First-principles data

| Crystal | Symmetry | Case | Theory | Remark | Result |
|---|---|---|---|---|---|
| tetragonal CaRhN | P42/mmc | - | GGA-PBEsol | without LO-TO splitting | highest zone-center phonon frequency 840 cm-1 |
| monoclinic Ru2Ni | C2/c | - | HSE06 | - | theoretical band gap 0.00 eV |
| tetragonal CoNi2Ga | P4/mmm | - | PET-OMat-S (machine-learned potential) | - | lowest optical phonon at the zone centre (negative if imaginary) 159.9 cm⁻¹ |
| C15 TiCo2 | Fd-3m | +2% biaxial strain in the (110) plane | r²SCAN | without LO-TO splitting | highest zone-center phonon frequency 367 cm-1 |
| monoclinic SnSi3 | C2/m | - | GFN1-xTB (tight binding) | - | volume 24.0 Å³/atom |
| rhombohedral YCd2AsO6 | R3 | fixed YCd2SbO6 cell | LDA | - | theoretical band gap 1.49 eV |
| Mg2LaZnP3 | P63/mmc | - | r²SCAN | without LO-TO splitting | highest zone-center phonon frequency 423 cm-1 |
| tetragonal RuCoNiAl3 | P4mm | biaxial ε∥ = +1%, (001) plane | r²SCAN | - | strain normal to the (001) plane -0.690 % |
| half-Heusler HfPtGe | - | +1.2% axial strain in the [001] direction | r²SCAN | - | lowest optical phonon at the zone centre (negative if imaginary) 167.7 cm⁻¹; mean lattice thermal conductivity at 300 K 17.69 W/(m K); lattice thermal conductivity across the c axis at 300 K 17.72 W/(m K); lattice thermal conductivity along the c axis at 300 K 17.62 W/(m K); mean lattice thermal conductivity at 300 K with a single isotope of each element 18.26 W/(m K) |
| trigonal Ge2Si | P-3m1 | biaxial ε∥ = -1.5%, (0001) plane | GGA-PBEsol | - | energy relative to the unstrained cell 5.916 meV/atom; mean in-plane stress, positive in tension -2.973 GPa |
| cubic RuRhGa2 | Fm-3m | - | HISS | - | density of states within about 0.2 eV of the Fermi level 0.180 states/eV per atom |
| hexagonal Si5C | P-6m2 | -1% axial strain in the [1-100] direction | HSEsol | - | density of states within about 0.4 eV of the Fermi level 0.075 states/eV per atom; energy relative to the unstrained cell 0.988 meV/atom; uniaxial stress, positive in tension -1.826 GPa |